DFT results

## NaCd2GaSeS3 in Cm
PBEsol results
bulk modulus: 48 GPa

## Hf2VC in P63/mmc
PBEsol results
bulk modulus: 145 GPa

## MnCuP4 in P2/m
HSE06 results
bulk modulus: 152 GPa

## Sn3Ge2Si3 in Cm
PET-OMat-S (machine-learned potential) results
bulk modulus: 53 GPa

## TiCu4Al in Cmmm
MACE-MPA-0 (machine-learned potential) results
bulk modulus: 149 GPa

## Ga2TeS4 in C2/m
SevenNet-0+D3(BJ) (machine-learned potential) results
bulk modulus: 18 GPa

## Ba4MgCd in P4/mmm
HISS results
bulk modulus: 13 GPa

## LuWO4 in Cmmm
PET-OMat-S (machine-learned potential) results
bulk modulus: 187 GPa

## Na3WO3F3 in R3
r2SCAN results
bulk modulus: 52 GPa

## GaAlO3 in R-3
PET-OMAD-S (machine-learned potential) results
bulk modulus: 224 GPa

## AgAlTe2 (silver aluminium telluride) in P4_2/m
MACE-MPA-0 (machine-learned potential) results
bulk modulus: 10 GPa

## Mg3La in Fm-3m
PBEsol results
bulk modulus: 40 GPa

## Sn2Si3Ge5 in R3m
LDA results
bulk modulus: 70 GPa

## GaSbO4 (gallium antimonate) in P2_1/c
PBEsol results
bulk modulus: 188 GPa

## ordered YTiSi0.25Ge0.75 in I4mm
MACE-MPA-0 (machine-learned potential) results
bulk modulus: 83 GPa

## Mo2ZrCN2 in P3m1
PET-MAD-S 1.6 (machine-learned potential) results
bulk modulus: 262 GPa

## NbRuIrCu in Pmmm
HSEsol results
bulk modulus: 287 GPa

## Ti3Ta3C2N4 in P3m1
MACE-MPA-0 (machine-learned potential) results
bulk modulus: 294 GPa

## ordered InP0.4As0.6 in Cm
PET-OMAD-S (machine-learned potential) results
bulk modulus: 57 GPa

## BaVF6 in R-3m
PBEsol results
bulk modulus: 57 GPa

## TaRuIrAl in Pmmm
PBEsol results
bulk modulus: 262 GPa

## SrMgGa3 in I-4m2
PBEsol results
bulk modulus: 50 GPa

## SrCdZn in P4/nmm
HSE06 results
bulk modulus: 31 GPa

## Ni2AgSb in Fm-3m
MACE-MPA-0 (machine-learned potential) results
bulk modulus: 119 GPa

## ordered Mg0.25Hg0.75S in I-42m
PBEsol results
bulk modulus: 59 GPa

## CdGaSbSe in R3m
SevenNet-l3i5 (machine-learned potential) results
bulk modulus: 38 GPa

## Rb3LuBr6 in R-3
PBEsol results
bulk modulus: 12 GPa

## Sr2PtAu3 in R-3m
PBEsol results
bulk modulus: 96 GPa

## Ir2TiAl4 in R-3m
PBEsol results
bulk modulus: 172 GPa

## Ge2As2S5 in P-3m1
LDA results
bulk modulus: 53 GPa

## Rb2NaNbSe4 in I-42m
PBEsol results
bulk modulus: 17 GPa

## Cu2PSe4 in I-42m
SevenNet-l3i5 (machine-learned potential) results
bulk modulus: 34 GPa